DFT results

crystal	symmetry	case	theory	remark	average electron effective mass [m_e]	experiment
BaSrZr2O6	Imm2	-	BLYP	-	0.66	-
Pb2SSe	P4/nmm	-0.75% biaxial strain in the (001) plane	WC	doubtful: the gap is so narrow that the bands may be inverted	0.11	-
BP	P-6m2	-	LDA	-	0.32	BP (zincblende, F-43m): electron mass 0.67 m_e (300 K)
LaScB2O6	No. 148	uniaxially strained by -0.75% along [11-20]	r²SCAN	doubtful	5.09	-